Calculated properties

| compound | space group | case | theory | remark | result |
|---|---|---|---|---|---|
| HfB$_{2}$ | P6/mmm | vacancy-mediated titanium diffusion, Hf sublattice, paired with V_Hf, rich limits at the elemental references or the onset of spontaneous vacancy formation, other compounds not considered | r2SCAN meta-GGA | this method missed its lab check; may not be converged with the cell's size; diffusion in real samples may be far faster | activation energy of diffusion with equilibrium vacancies (Hf-rich) 10.92 eV; activation energy of diffusion with equilibrium vacancies (B-rich) 7.71 eV |
| WSi2 | I4/mmm | Re migration by the vacancy mechanism, on W's site, paired with a vacancy of W, rich limits set by the pure elements or spontaneous vacancies, ignoring other compounds | RPBE on r²SCAN geometries | the same calculation in r2SCAN missed its lab check; may not be converged with the cell's size; a structure wasn't relaxed in its final electronic state; an upper bound; diffusion in real samples may be far faster | activation energy of diffusion with equilibrium vacancies (W-rich) 9.25 eV; activation energy of diffusion with equilibrium vacancies (Si-rich) 8.34 eV |
| Mo$_{3}$Si | Pm$\bar{3}$n | vacancy-mediated calcium diffusion, Mo sublattice, paired with V_Mo, rich limits at the elemental references or the onset of spontaneous vacancy formation, other compounds not considered | PBEsol on r²SCAN geometries | the same calculation in r2SCAN missed its lab check; diffusion in real samples may be far faster | activation energy of diffusion with equilibrium vacancies (Mo-rich) 4.98 eV; activation energy of diffusion with equilibrium vacancies (Si-rich) 4.49 eV |
| NbN | P$\bar{6}$m2 | vacancy-mediated osmium diffusion, Nb sublattice, paired with V_Nb, rich limits at the elemental references or the onset of spontaneous vacancy formation, other compounds not considered | optB86b-vdW on r²SCAN geometries | the same calculation in r2SCAN missed its lab check; diffusion in real samples may be far faster | activation energy of diffusion with equilibrium vacancies (Nb-rich) 5.96 eV; activation energy of diffusion with equilibrium vacancies (N-rich) 3.29 eV |
| V$_{2}$AlC | P6$_{3}$/mmc | vacancy-mediated iridium diffusion, occupying the Al lattice site, associated with a missing Al atom | optB86b-vdW on r²SCAN geometries | the same calculation in r2SCAN missed its lab check; diffusion in real samples may be far faster | activation energy of diffusion with equilibrium vacancies (against bulk Al) 3.96 eV |
| Nb4N3 | I4/mmm | Cd migration by the vacancy mechanism, on Nb's site, paired with a vacancy of Nb, rich limits set by the pure elements or spontaneous vacancies, ignoring other compounds | optB86b-vdW on r²SCAN geometries | the same calculation in r2SCAN missed its lab check; diffusion in real samples may be far faster | activation energy of diffusion with equilibrium vacancies (Nb-rich) 5.25 eV; activation energy of diffusion with equilibrium vacancies (N-rich) 3.24 eV |
| RuSi | Pm$\bar{3}$m | vacancy-mediated germanium diffusion, Si sublattice, paired with V_Si, rich limits at the elemental references or the onset of spontaneous vacancy formation, other compounds not considered | RPBE on r²SCAN geometries | the same calculation in r2SCAN missed its lab check; diffusion in real samples may be far faster | activation energy of diffusion with equilibrium vacancies (Ru-rich) 1.71 eV; activation energy of diffusion with equilibrium vacancies (Si-rich) 2.18 eV |
| TiSi$_{2}$ | Cmcm | vacancy-mediated silver diffusion, Ti-site substitution plus Ti vacancy, a < c < b cell convention, element-rich limits at the elemental phases or spontaneous vacancy onset, ignoring other compounds | RPBE on r²SCAN geometries | the same calculation in r2SCAN missed its lab check; an upper bound; diffusion in real samples may be far faster | activation energy of diffusion with equilibrium vacancies (Ti-rich) 6.14 eV; activation energy of diffusion with equilibrium vacancies (Si-rich) 4.76 eV |